Computed values

According to HSE06, a regular Si-Si bond with added F near the interface of SiO2 on Si0.5Ge0.5(001) strained to Si (z = 1.6 Å into Si0.5Ge0.5, with z = 0 at interface 1) (remark: one site in one model; its depth differs with its charge; not checked against measurements) has a binding energy (bound if positive) versus interstitial F at a depth of 8.4 Å in Si0.5Ge0.5, Fermi energy at the CBM of Si0.5Ge0.5 of 1.12 eV.